r2SCAN+U predicts that Nd4Cu5O11 in C2/m, #12 (remark: 4f moments left out) has a largest atomic magnetic moment of 0.62 μB and a spontaneous magnetization of 0.00 T.
HSE06 fit to orders gives NaCu3Mg2Ru2O12 in Pn-3 (transition: Néel) a Curie-Weiss temperature from HSE06 energy mapping of -185 K.
r²SCAN gives Hf2Nb2C3 in C2/m, #12 a formation energy from the elements of -0.9 eV/atom.
r2SCAN+rVV10 gives Nb2Ni3P4 in P-62m, #189 a net spin moment of 0.0 Bohr magnetons per atom.
HSE06 predicts that BNO4 in Pbcm, #57 has a calculated minimum direct band gap of 5.45 eV.
r2SCAN+U predicts that AlGeTaO6 in P2/c, #13 has a calculated E_gap of 3.3 eV.
r²SCAN predicts that Ga2TiO2 in P21212 has a formation energy from the elements of -1.8 eV/atom.
r2SCAN+rVV10 gives NiPo in P4/nmm, #129 a net spin moment of 0.0 Bohr magnetons per atom.
r2SCAN+U predicts that FeMoF6 in Imma, #74 has a calculated E_gap of 1.2 eV.
r²SCAN gives ZnScO in P-3, #147 a cell volume per atom of 14 Å^3/atom.
r2SCAN+U+rVV10 predicts that CoSnF7 in P-1, #2 has a density ρ of 4.61 g/cm³ and an E_hull (compound itself excluded from the hull) of 4 meV per atom.
HSE06 predicts that AlVO4 in F-43m, #216 has a net spin moment of 0.0 Bohr magnetons per atom.